Calculated properties

r2SCAN run on Mo3V2Nb4 [P-3m1, No. 164] finished: Nb 4d orbital occupancy per atom = 4.3, Nb 4d-band center vs. EF (occupied states) = -2.01 eV, V 3d orbital occupancy per atom = 3.8, V 3d-band center vs. EF (occupied states) = -1.39 eV, Mo 4d orbital occupancy per atom = 5.3, Mo 4d-band center vs. EF (occupied states) = -2.15 eV
r2SCAN run on AlPdLaSi2 [I-4m2, No. 119] finished: Al 3p orbital occupancy per atom = 2.0, Al 3p-band center vs. EF (occupied states) = -4.82 eV, Si 3p orbital occupancy per atom = 2.9, Si 3p-band center vs. EF (occupied states) = -3.96 eV
r2SCAN run on GdCsO2 [R-3m, No. 166] finished: O 2p orbital occupancy per atom = 5.0, occupied O 2p band centre relative to the VBM = -1.20 eV
r2SCAN+rVV10 run on RbInP2Se7 [C2] finished: Rb 4p orbital occupancy per atom = 6.0, occupied Rb 4p band centre relative to the VBM = -10.64 eV, In 5s orbital occupancy per atom = 1.0, occupied In 5s band centre relative to the VBM = -5.83 eV, In 5p orbital occupancy per atom = 1.6, P 3p orbital occupancy per atom = 3.0
r2SCAN run on TiAcO2N [P2_1, No. 4] finished: Ac 6d orbital occupancy per atom = 1.1, occupied Ac 6d band centre relative to the VBM = -3.41 eV, Ac 5f orbital occupancy per atom = 0.4, occupied Ac 5f band centre relative to the VBM = -2.83 eV, Ti 3d orbital occupancy per atom = 2.0, occupied Ti 3d band centre relative to the VBM = -3.45 eV
r2SCAN run on Pd4SrSi [Pmma, No. 51] finished: Pd 4d orbital occupancy per atom = 9.4, Pd 4d-band center vs. EF (occupied states) = -2.94 eV, Si 3p orbital occupancy per atom = 2.7, Si 3p-band center vs. EF (occupied states) = -4.48 eV
r2SCAN+rVV10 run on La4N2Te3 [C2/c, No. 15] finished: La 5d orbital occupancy per atom = 1.8, occupied La 5d band centre relative to the VBM = -2.40 eV, La 4f orbital occupancy per atom = 0.2, occupied La 4f band centre relative to the VBM = -1.17 eV, N 2p orbital occupancy per atom = 3.9, occupied N 2p band centre relative to the VBM = -1.46 eV
r2SCAN run on Pt2AuGe4 [C2/m] finished: Ge 4p orbital occupancy per atom = 2.6, Ge 4p-band center vs. EF (occupied states) = -4.07 eV
r2SCAN run on BiRh2La [Pnma, No. 62] finished: La 5d orbital occupancy per atom = 2.2, La 5d-band center vs. EF (occupied states) = -2.62 eV, La 4f orbital occupancy per atom = 0.2, La 4f-band center vs. EF (occupied states) = -1.81 eV, Rh 4d orbital occupancy per atom = 8.4, Rh 4d-band center vs. EF (occupied states) = -2.18 eV
r2SCAN run on Pt2La2Sb [P4/mbm, No. 127] finished: Sb 5s orbital occupancy per atom = 1.6, Sb 5s-band center vs. EF (occupied states) = -9.37 eV, Sb 5p orbital occupancy per atom = 3.5, Sb 5p-band center vs. EF (occupied states) = -2.71 eV
r2SCAN+rVV10 run on C16H15NOS [Cc, No. 9] finished: N 2p orbital occupancy per atom = 3.4, occupied N 2p band centre relative to the VBM = -5.02 eV, S 3p orbital occupancy per atom = 3.8, occupied S 3p band centre relative to the VBM = -3.21 eV
r2SCAN run on FeMn5 [C2/m, No. 12] finished: Mn 3d orbital occupancy per atom = 5.6, Mn 3d-band center vs. EF (occupied states) = -3.15 eV, Fe 3d orbital occupancy per atom = 7.0, Fe 3d-band center vs. EF (occupied states) = -1.53 eV